First-principles data

At the a collision-limit estimate on PBE0-D3(BJ) level, the gas-phase reaction Ag(OEt) → Ag + OEt (remark: not checked against measurements) shows an upper-bound log10 k(p→∞) at 200 °C, with k in s⁻¹ of -1.0, an upper-bound log10 k(p→∞) at 300 °C, with k in s⁻¹ of 2.0 and an upper-bound log10 k(p→∞) at 400 °C, with k in s⁻¹ of 4.1.
At the a collision-limit estimate on ωB97M-V//PBE0-D3(BJ) level, the gas-phase reaction TaF5(NH2Me) → TaF5 + MeNH2 (remark: not checked against measurements) shows an upper-bound log10 k(p→∞) at 200 °C, with k in s⁻¹ of 2.1, an upper-bound log10 k(p→∞) at 300 °C, with k in s⁻¹ of 4.9 and an upper-bound log10 k(p→∞) at 400 °C, with k in s⁻¹ of 6.7.
At the a collision-limit estimate on PBE0-D3(BJ) level, the gas-phase reaction [ScEt3]2 → 2 ScEt3 (remark: not checked against measurements) shows an upper-bound log10 k(p→∞) at 200 °C, with k in s⁻¹ of -1.7, an upper-bound log10 k(p→∞) at 300 °C, with k in s⁻¹ of 2.0 and an upper-bound log10 k(p→∞) at 400 °C, with k in s⁻¹ of 4.7.
At the a collision-limit estimate on ωB97M(2)//PBE0-D3(BJ) level, the gas-phase reaction Si(NMe2)3(NEtMe) → Si(NMe2)2(NEtMe) + NMe2 (remark: not checked against measurements) shows an upper-bound log10 k(p→∞) at 200 °C, with k in s⁻¹ of -25.4, an upper-bound log10 k(p→∞) at 300 °C, with k in s⁻¹ of -17.4 and an upper-bound log10 k(p→∞) at 400 °C, with k in s⁻¹ of -11.7.
According to a collision-limit estimate on CCSD(T)//PBE0-D3(BJ), the gas-phase reaction MgCp(NiPr2) → MgCp + NiPr2 (remark: not checked against measurements) has an upper-bound log10 k(p→∞) at 200 °C, with k in s⁻¹ of -15.0, an upper-bound log10 k(p→∞) at 300 °C, with k in s⁻¹ of -9.1 and an upper-bound log10 k(p→∞) at 400 °C, with k in s⁻¹ of -4.9.
According to a collision-limit estimate on CCSD(T)//PBE0-D3(BJ), the gas-phase reaction Te(SMe)2 → Te(SMe) + SMe (remark: not checked against measurements) has an upper-bound log10 k(p→∞) at 200 °C, with k in s⁻¹ of -4.1, an upper-bound log10 k(p→∞) at 300 °C, with k in s⁻¹ of -0.2 and an upper-bound log10 k(p→∞) at 400 °C, with k in s⁻¹ of 2.6.
At the a collision-limit estimate on ωB97M(2)//PBE0-D3(BJ) level, the gas-phase reaction NbF5(NH3) → NbF5 + NH3 (remark: not checked against measurements) shows an upper-bound log10 k(p→∞) at 200 °C, with k in s⁻¹ of 4.5, an upper-bound log10 k(p→∞) at 300 °C, with k in s⁻¹ of 6.8 and an upper-bound log10 k(p→∞) at 400 °C, with k in s⁻¹ of 8.3.
At the a collision-limit estimate on r2SCAN-D4//PBE0-D3(BJ) level, the gas-phase reaction Rh(hfac)(cod) → Rh(hfac) + cod (cod: 1,5-cyclooctadiene, hfac: hexafluoroacetylacetonato) (remark: not checked against measurements; the functionals disagree widely; a ground state's spin is unsure) shows an upper-bound log10 k(p→∞) at 200 °C, with k in s⁻¹ of -23.3, an upper-bound log10 k(p→∞) at 300 °C, with k in s⁻¹ of -15.4 and an upper-bound log10 k(p→∞) at 400 °C, with k in s⁻¹ of -9.9.
At the a collision-limit estimate on PBE0-D3(BJ) level, the gas-phase reaction Ti(NMe2)3(OMe) → Ti(NMe2)3 + OMe (remark: not checked against measurements) shows an upper-bound log10 k(p→∞) at 200 °C, with k in s⁻¹ of -27.8, an upper-bound log10 k(p→∞) at 300 °C, with k in s⁻¹ of -19.8 and an upper-bound log10 k(p→∞) at 400 °C, with k in s⁻¹ of -14.1.
At the a collision-limit estimate on PBE0-D3(BJ) level, the gas-phase reaction ReBr(CO)5 → ReBr(CO)4 + CO (remark: not checked against measurements) shows an upper-bound log10 k(p→∞) at 200 °C, with k in s⁻¹ of 3.5, an upper-bound log10 k(p→∞) at 300 °C, with k in s⁻¹ of 6.1 and an upper-bound log10 k(p→∞) at 400 °C, with k in s⁻¹ of 7.9.
According to a collision-limit estimate on PBE0-D3(BJ), the gas-phase reaction CdCl → Cd + Cl (remark: not checked against measurements) has an upper-bound log10 k(p→∞) at 200 °C, with k in s⁻¹ of -8.0, an upper-bound log10 k(p→∞) at 300 °C, with k in s⁻¹ of -4.2 and an upper-bound log10 k(p→∞) at 400 °C, with k in s⁻¹ of -1.5.
According to a collision-limit estimate on ωB97M-V//PBE0-D3(BJ), the gas-phase reaction Pt(C5Me5)Me3 → PtMe3 + C5Me5 (remark: not checked against measurements) has an upper-bound log10 k(p→∞) at 200 °C, with k in s⁻¹ of -13.2, an upper-bound log10 k(p→∞) at 300 °C, with k in s⁻¹ of -7.2 and an upper-bound log10 k(p→∞) at 400 °C, with k in s⁻¹ of -3.0.
According to a collision-limit estimate on ωB97M(2)//PBE0-D3(BJ), the gas-phase reaction Co(allyl)(CO)3 → Co(CO)3 + allyl (remark: not checked against measurements; far from the other functionals) has an upper-bound log10 k(p→∞) at 200 °C, with k in s⁻¹ of -22.2, an upper-bound log10 k(p→∞) at 300 °C, with k in s⁻¹ of -14.8 and an upper-bound log10 k(p→∞) at 400 °C, with k in s⁻¹ of -9.6.
At the a collision-limit estimate on CCSD(T)//PBE0-D3(BJ) level, the gas-phase reaction InPh3 → InPh2 + Ph (remark: not checked against measurements) shows an upper-bound log10 k(p→∞) at 200 °C, with k in s⁻¹ of -14.7, an upper-bound log10 k(p→∞) at 300 °C, with k in s⁻¹ of -8.5 and an upper-bound log10 k(p→∞) at 400 °C, with k in s⁻¹ of -4.2.
According to a collision-limit estimate on ωB97M(2)//PBE0-D3(BJ), the gas-phase reaction Co(acac)(C2H4)2 → Co(acac)(C2H4) + C2H4 (acac: acetylacetonato) (remark: not checked against measurements; a ground state's spin is unsure) has an upper-bound log10 k(p→∞) at 200 °C, with k in s⁻¹ of 10.8, an upper-bound log10 k(p→∞) at 300 °C, with k in s⁻¹ of 12.1 and an upper-bound log10 k(p→∞) at 400 °C, with k in s⁻¹ of 13.0.
At the a collision-limit estimate on PBE0-D3(BJ) level, the gas-phase reaction Ti(CH2tBu)(NMe2)3 → Ti(NMe2)3 + CH2tBu (remark: not checked against measurements) shows an upper-bound log10 k(p→∞) at 200 °C, with k in s⁻¹ of -6.4, an upper-bound log10 k(p→∞) at 300 °C, with k in s⁻¹ of -1.7 and an upper-bound log10 k(p→∞) at 400 °C, with k in s⁻¹ of 1.6.
At the a collision-limit estimate on r2SCAN-D4//PBE0-D3(BJ) level, the gas-phase reaction ZrCl3(NMe2) → ZrCl3 + NMe2 (remark: not checked against measurements) shows an upper-bound log10 k(p→∞) at 200 °C, with k in s⁻¹ of -20.6, an upper-bound log10 k(p→∞) at 300 °C, with k in s⁻¹ of -13.7 and an upper-bound log10 k(p→∞) at 400 °C, with k in s⁻¹ of -8.9.
At the a collision-limit estimate on ωB97M-V//PBE0-D3(BJ) level, the gas-phase reaction TaF4(OH) → TaF4 + OH (remark: not checked against measurements) shows an upper-bound log10 k(p→∞) at 200 °C, with k in s⁻¹ of -34.8, an upper-bound log10 k(p→∞) at 300 °C, with k in s⁻¹ of -25.7 and an upper-bound log10 k(p→∞) at 400 °C, with k in s⁻¹ of -19.2.
At the a collision-limit estimate on r2SCAN-D4//PBE0-D3(BJ) level, the gas-phase reaction Al(NCO)3 → Al(NCO)2 + NCO (remark: not checked against measurements) shows an upper-bound log10 k(p→∞) at 200 °C, with k in s⁻¹ of -35.8, an upper-bound log10 k(p→∞) at 300 °C, with k in s⁻¹ of -26.2 and an upper-bound log10 k(p→∞) at 400 °C, with k in s⁻¹ of -19.5.
According to a collision-limit estimate on PBE0-D3(BJ), the gas-phase reaction Rh(C5Me5)(chd) → Rh(chd) + C5Me5 (chd: 1,3-cyclohexadiene) (remark: not checked against measurements; a structure keeps a stray imaginary mode) has an upper-bound log10 k(p→∞) at 200 °C, with k in s⁻¹ of -25.2, an upper-bound log10 k(p→∞) at 300 °C, with k in s⁻¹ of -17.1 and an upper-bound log10 k(p→∞) at 400 °C, with k in s⁻¹ of -11.3.
According to a collision-limit estimate on CCSD(T)//PBE0-D3(BJ), the gas-phase reaction InH2(NH2) → InH(NH2) + H (remark: not checked against measurements) has an upper-bound log10 k(p→∞) at 200 °C, with k in s⁻¹ of -16.9, an upper-bound log10 k(p→∞) at 300 °C, with k in s⁻¹ of -11.0 and an upper-bound log10 k(p→∞) at 400 °C, with k in s⁻¹ of -6.9.
According to a collision-limit estimate on r2SCAN-D4//PBE0-D3(BJ), the gas-phase reaction HfCl(NMe2)3 → Hf(NMe2)3 + Cl (remark: not checked against measurements) has an upper-bound log10 k(p→∞) at 200 °C, with k in s⁻¹ of -42.7, an upper-bound log10 k(p→∞) at 300 °C, with k in s⁻¹ of -32.2 and an upper-bound log10 k(p→∞) at 400 °C, with k in s⁻¹ of -24.9.
At the a collision-limit estimate on CCSD(T)//PBE0-D3(BJ) level, the gas-phase reaction Mo(NH2)4 → Mo(NH2)3 + NH2 (remark: not checked against measurements) shows an upper-bound log10 k(p→∞) at 200 °C, with k in s⁻¹ of -12.7, an upper-bound log10 k(p→∞) at 300 °C, with k in s⁻¹ of -7.0 and an upper-bound log10 k(p→∞) at 400 °C, with k in s⁻¹ of -3.0.
According to a collision-limit estimate on CCSD(T)//PBE0-D3(BJ), the gas-phase reaction ZnCl(OCH2CF3) → ZnCl + OCH2CF3 (remark: not checked against measurements) has an upper-bound log10 k(p→∞) at 200 °C, with k in s⁻¹ of -24.0, an upper-bound log10 k(p→∞) at 300 °C, with k in s⁻¹ of -16.5 and an upper-bound log10 k(p→∞) at 400 °C, with k in s⁻¹ of -11.3.